When Ru(C2H5)Cp(CO)2 adsorbed on Ru(10-15) precovered with 8.9 NH per nm² (A = 1.69 nm²) is calculated with rev-vdW-DF2, the shortest Ru(adsorbate)–Ru(surface) bond length is 2.76 Å, the smallest bond length between C of the adsorbate and Ru of the surface is 2.08 Å, the smallest bond length between O of the adsorbate and Ru of the surface is 2.23 Å, the r_max(Ru–C), adsorbate-internal bonds is 2.35 Å, the maximum C–C bond distance in the adsorbate is 1.52 Å and the r_max(C–O), adsorbate-internal bonds is 1.26 Å.